Simulation summary

CCSD(T)//PBE0-D3(BJ) predicts that the gas-phase reaction CH3C(CH3)NCHCH2 → CH3C(CH2)NCHCH2 + H (remark: not checked against measurements) has a ΔrH(298 K) of 359.7 kJ mol⁻¹.
r2SCAN-D4//ωB97X-D3(BJ) gives the gas-phase silylation MoO2F2 + Si2Cl6 → MoO2(SiCl3)F + SiCl3F (remark: not checked against measurements; a species has a lower, rearranged form) a ΔrH(298 K) of -13.7 kJ mol⁻¹.
r2SCAN-D4//ωB97X-D3(BJ) predicts that the gas-phase reaction Rh(C5H5)(C4H6) + HI → Rh(CH2CHCHCH2)I + C5H6 (remark: the same calculation in ωB97M-V missed its lab check on transition metals' reaction enthalpies) has a ΔrH(298 K) of 63.5 kJ mol⁻¹.
PW6B95-D3(BJ)//ωB97X-D3(BJ) gives the gas-phase protolysis MnCp2 + CH3CH2OH → Mn(CH3CH2O)Cp + CpH (remark: the same calculation in ωB97M-V missed its lab check on transition metals' reaction enthalpies; a ground state's spin is unsure) a ΔrH(298 K) of 44.2 kJ mol⁻¹.
PBE0-D3(BJ)//ωB97X-D3(BJ) gives the gas-phase abstraction Pt(MeCp)(CH3)3 + O → Pt(MeCp)(CH2)(CH3)2 + OH (remark: the same calculation in ωB97M-V missed its lab check on transition metals' reaction enthalpies) a ΔrH(298 K) of -20.7 kJ mol⁻¹.
r2SCAN-D4//ωB97X-D3(BJ) gives the gas-phase abstraction Ru(cymene)(chd) + CH3 → Ru(cyclo[CH2CHCHCHCHCH])(cymene) + CH4 (chd: 1,3-cyclohexadiene, cymene: p-cymene) (remark: the same calculation in ωB97M-V missed its lab check on transition metals' reaction enthalpies) a ΔrH(298 K) of -76.1 kJ mol⁻¹.
PBE0-D3(BJ)//ωB97X-D3(BJ) gives the gas-phase protolysis InCp + CH3OH → In(CH3O) + CpH a ΔrH(298 K) of 74.0 kJ mol⁻¹.
PBE0-D3(BJ)//ωB97X-D3(BJ) gives Ta(N(CH3)2)5(g) + HI(g) → Ta(N(CH3)2)4I(g) + HN(CH3)2(g) (remark: the same calculation in ωB97M-V missed its lab check on transition metals' reaction enthalpies) a ΔrH(298 K) of -103.3 kJ mol⁻¹.
PW6B95-D3(BJ)//ωB97X-D3(BJ) gives the gas-phase abstraction Ru(CH3)Cp(CO)2 + Cl → Ru(CH2)Cp(CO)2 + HCl (remark: the same calculation in ωB97M-V missed its lab check on transition metals' reaction enthalpies) a ΔrH(298 K) of -15.5 kJ mol⁻¹.
PBE0-D3(BJ)//ωB97X-D3(BJ) gives the gas-phase ligand exchange SiH2(CH3)2 + SiH4 → SiH3CH3 + SiH3CH3 (remark: not checked against measurements) a ΔrH(298 K) of 2.1 kJ mol⁻¹.
r2SCAN-D4//ωB97X-D3(BJ) gives the reaction of Nb(CH3O)3F2 with CH3OH to form Nb(CH3O)4F and HF in the gas phase (remark: the same calculation in ωB97M-V missed its lab check on transition metals' reaction enthalpies) a ΔrH(298 K) of 29.7 kJ mol⁻¹.
r2SCAN-D4//ωB97X-D3(BJ) gives the gas-phase protolysis Ir(acac)(cod) + (CH3)2NNH2 → Ir(CH3N(CH3)NH)(cod) + Hacac (Hacac: acetylacetone (enol), acac: acetylacetonate, cod: 1,5-cyclooctadiene) (remark: the same calculation in ωB97M-V missed its lab check on transition metals' reaction enthalpies) a ΔrH(298 K) of 95.2 kJ mol⁻¹.